{"formula": "PtTa (101)", "sg": "P4/mmm", "case": "18.4 Å slab", "xc": "r2SCAN meta-GGA", "mean distance to the closest neighbouring atom [angstrom]": 2.779, "distance between the top and bottom atomic planes of the slab [angstrom]": 16.15, "separation of the closest pair of atoms [angstrom]": 2.740}
{"formula": "Al₃Mo₅ (001)", "sg": "I4/mcm", "case": "11.1 Å slab", "xc": "r2SCAN meta-GGA", "mean distance to the closest neighbouring atom [angstrom]": 2.558, "distance between the top and bottom atomic planes of the slab [angstrom]": 9.505, "separation of the closest pair of atoms [angstrom]": 2.491}
{"formula": "Mg₂BaS₃ (010)", "sg": "Immm", "case": "7.7 Å slab", "xc": "HSE06 hybrid DFT", "mean distance to the closest neighbouring atom [angstrom]": 2.584, "distance between the top and bottom atomic planes of the slab [angstrom]": 5.471, "separation of the closest pair of atoms [angstrom]": 2.422}
{"formula": "In₂Sc₃Mg (110)", "sg": "P4/mmm", "case": "7.5 Å slab", "xc": "r2SCAN meta-GGA", "mean distance to the closest neighbouring atom [angstrom]": 3.028, "distance between the top and bottom atomic planes of the slab [angstrom]": 5.421, "separation of the closest pair of atoms [angstrom]": 2.961}